Calculated properties

Q: What does r2SCAN meta-GGA give for ZnWO₄ [P2₁/c]?
A: The nearest-neighbour bond length d(W–O) is 1.86 Å and the nearest-neighbour bond length d(Zn–O) is 2.01 Å.

Q: What does r2SCAN+U give for K3Co2O4 [C2/c]?
A: The nearest-neighbour bond length d(Co–O) is 1.82 Å and the nearest-neighbour bond length d(K–O) is 2.60 Å.

Q: What does r2SCAN meta-GGA give for Ta2V3C4 [C2/m]?
A: The nearest-neighbour bond length d(V–C) is 1.97 Å and the nearest-neighbour bond length d(Ta–C) is 2.10 Å.

Q: What does r2SCAN meta-GGA give for Zr₄C₂S [R3̄m]?
A: The nearest-neighbour bond length d(Zr–C) is 2.30 Å and the nearest-neighbour bond length d(Zr–S) is 2.69 Å.

Q: What does r2SCAN meta-GGA give for Na₂BiScO₄ [P2/m]?
A: The nearest-neighbour bond length d(Sc–O) is 2.15 Å, the nearest-neighbour bond length d(Bi–O) is 2.36 Å and the nearest-neighbour bond length d(Na–O) is 2.39 Å.

Q: What does r2SCAN meta-GGA give for ZrRhGa [P6₃/mmc]?
A: The nearest-neighbour bond length d(Rh–Ga) is 2.58 Å and the nearest-neighbour spacing d(Zr–Zr) is 2.86 Å.

Task: estimate the r2SCAN meta-GGA result for Sr₂RhIr₂ [Immm].
Answer: nearest-neighbour spacing d(Ir–Ir) 2.44 Å, nearest-neighbour bond length d(Rh–Ir) 2.67 Å and nearest-neighbour bond length d(Sr–Rh) 3.10 Å

Q: What does r2SCAN meta-GGA give for TbDy(PO₄)₂ [I4̄m2]?
A: The nearest-neighbour bond length d(P–O) is 1.54 Å, the nearest-neighbour bond length d(Dy–O) is 2.31 Å and the nearest-neighbour bond length d(Tb–O) is 2.32 Å.